DFT results

r²SCAN+rVV10 predicts that the etch step (*N)Si(OH)3 + H2O(g) → *NH + Si(OH)4(g) (H2O breaking the last Si-N back bond, with a neighbouring group of the surface as the proton's relay; once the site has reacted with 2 H2O) on a-Si3N4 with 4.3 NH2/nm² and 4.3 NH/nm² (reaction site: Si, initial bonds to O: 1.63, 1.64 and 1.64 Å, to N: 1.71 Å, bond broken: 1.71 Å, cell area: 1.16 nm²) (remark: its edge-sharing tetrahedra may be unusually reactive; one patch of a glass that a learned potential made; one site of one small amorphous model; the surface is metastable, as it has a lower form) has a shorter of the two new N-H bond lengths in the product of 1.01 Å and a longer new N-H bond, product-state length of 1.01 Å.
r²SCAN+rVV10 gives the etch step (*NH)SiF2(CH3) + HCl(g) → *NH2 + SiClF2(CH3)(g) (HCl breaking the last Si-N back bond) on hydroxylated α-cristobalite SiO2(101) (4.9 OH/nm², single silanols) (A_cell = 1.63 nm²) a length of the newly formed N–H bond in the product of 1.01 Å.